Calculated properties

Ba3Y2Ge3O12 (Ia-3d) by r²SCAN => shear modulus G 52 GPa, modulus of elasticity in tension 134 GPa